First-principles data

DD-r²SCAN gives an Al vacancy in theta-Al2O3 (C2/m) (4-fold O-coordinated Al site, mean distance 1.77 Å, total magnetic moment 1 μB for q = -2 and 0 μB for q = -3) (remark: an unsure charge correction; such values missed their lab check) a relaxation energy in charge state -2, from the equilibrium geometry of charge state -3 of 1.59 eV, a dimensionless Huang–Rhys coupling constant S for the defect relaxing in charge state -2 from its charge -3 geometry of 23, an effective phonon energy at charge -2, -2/-3 configuration coordinate of 63 meV, a relaxation energy in charge state -3, from the equilibrium geometry of charge state -2 of 1.60 eV, a dimensionless Huang–Rhys coupling constant S for the defect relaxing in charge state -3 from its charge -2 geometry of 22 and an effective phonon energy at charge -3, -2/-3 configuration coordinate of 68 meV.
HISS predicts that F incorporated on the O sublattice in sinoite (Si2N2O) (N↑ − N↓ equivalent to 1 μB at q = 0 and 0 μB at q = -1, higher-lying local minimum at q = 0) (remark: one charge is never the lowest (negative U); it has rearranged away from the named sites; such values missed their lab check) has a relaxation energy in charge state 0, from the equilibrium geometry of charge state -1 of 2.45 eV and a relaxation energy in charge state -1, from the equilibrium geometry of charge state 0 of 3.34 eV.
DFT (r2SCAN) gives Hg incorporated on the Ti sublattice in rutile (TiO2) (total spin moment of 1 μB in the +1 charge state and 0 μB in the 0 charge state) (remark: one charge is never the lowest (negative U); depends on the cell's size; from an extrapolated curve; such values missed their lab check) a relaxation energy in charge state +1, from the equilibrium geometry of charge state 0 of 0.72 eV and a dimensionless Huang–Rhys coupling constant S for the defect relaxing in charge state +1 from its charge 0 geometry of 17.
HISS gives a complex of the N interstitial and substitutional C in Si (total spin moment of 1 μB in the 0 charge state and 0 μB in the -1 charge state) (remark: such values missed their lab check) a relaxation energy in charge state 0, from the equilibrium geometry of charge state -1 of 0.20 eV, a dimensionless Huang–Rhys coupling constant S for the defect relaxing in charge state 0 from its charge -1 geometry of 6.5, an effective phonon energy at charge 0, 0/-1 configuration coordinate of 31 meV, a relaxation energy in charge state -1, from the equilibrium geometry of charge state 0 of 0.18 eV, a dimensionless Huang–Rhys coupling constant S for the defect relaxing in charge state -1 from its charge 0 geometry of 5.3 and an effective phonon energy at charge -1, 0/-1 configuration coordinate of 34 meV.